Calculated properties

r²SCAN+rVV10 run on hydroxyl-covered monoclinic HfO2(-111) with OH densities of 2.3 nm⁻² (terminal) and 2.3 nm⁻² (bridging), surface Hf atom (bonded to 6 O, and to N of the adsorbate; 1.7 Å below the adsorbate-free surface's top heavy atom) beside the adsorbed product of the step O-Hf(NEtMe)3* + H2O → O-Hf(NEtMe)2(OH)* + HNEtMe (earlier: Hf(NEtMe)4 binds at O-H and loses NEtMe as HNEtMe), surface coverage 0.76 nm⁻² (remark: the product may have lower forms) finished: length of the shortest hafnium–oxygen bond = 2.09 angstrom, largest bonded Hf–O distance = 2.28 angstrom, interatomic distance of the Hf-N bond (substrate to adsorbate) = 2.40 angstrom